Simulation summary

DFT-LDA gives orthorhombic AgNbSeS2 (space group Cmc21) an electronic density of states near the Fermi level (within about 0.4 eV) of 0.142 states/eV per atom.
DFT (PBEsol) gives nitrogen-site oxygen in a sheet of AlB2N3 (16.7% O-doped) a total magnetic moment per cell of 1 μ_B and a maximum local spin moment of 0.087 μ_B.
r2SCAN meta-GGA gives a neutral lanthanum vacancy in tetragonal LaCoSb2 (space group P4/nmm) (pure-element reservoirs, 32-atom supercell) an energy of formation of 4.35 eV.
DFT (PBEsol) predicts that monoclinic TaW2 (100) (space group C2/m) (thickness t = 9.6 Å) has an E_vac − EF of 4.17 eV.